Calculated properties

1. MgFePd6 (P4/mmm), Cd substituting for Mg, 1 in 4: PBEsol electronic density of states near the Fermi level (within about 0.4 eV) 0.860 states/eV per atom, spin polarization near EF -12.94 %, total spin moment per cell 16.64 Bohr magnetons, highest spin moment of any atom 3.251 Bohr magnetons
2. Hf2ZrIr9 (P4/mmm), Pd substituting for Ir (site 3 of 4), 2.78% Pd: PBEsol electronic density of states near the Fermi level (within about 0.4 eV) 0.718 states/eV per atom
3. NbRh (No. 123), W_Nb center, 12.5% W: HSE06 electronic density of states near the Fermi level (within about 0.4 eV) 0.579 states/eV per atom
4. K2HfTaO6 (No. 225), Sr_K center, 1 in 8: optB88-vdW electronic density of states near the Fermi level (within about 0.4 eV) 0.408 states/eV per atom
5. YAg5Al7 (No. 5), Ga_Al center (next to 6 Ag, 7 Al and 1 Y), 1 in 14: PBEsol electronic density of states near the Fermi level (within about 0.4 eV) 0.256 states/eV per atom
6. MgY4Te5 (I4/m): HSE06 electronic density of states near the Fermi level (within about 0.4 eV) 0.509 states/eV per atom
7. Ca4SnP (No. 123), Bi_Sn center, 1 in 4: PBEsol electronic density of states near the Fermi level (within about 0.4 eV) 0.418 states/eV per atom
8. HfZr2Pd4As4 (No. 1), V_Zr^0 center (5-fold site), 33-atom cell: PBEsol electronic density of states near the Fermi level (within about 0.4 eV) 0.419 states/eV per atom
9. Mg2Sc2Ag3 (No. 166): PBEsol electronic density of states near the Fermi level (within about 0.4 eV) 0.610 states/eV per atom
10. Ru3IrCo3 (No. 156): r²SCAN electronic density of states near the Fermi level (within about 0.4 eV) 0.961 states/eV per atom, spin polarization near EF -16.14 %, highest spin moment of any atom 1.993 Bohr magnetons
11. TaW3S4Se4 (Imm2): rVV10 electronic density of states near the Fermi level (within about 0.4 eV) 0.310 states/eV per atom
12. VB2 (No. 164), F_B center, 1 in 36: HISS+SOC electronic density of states near the Fermi level (within about 0.4 eV) 0.273 states/eV per atom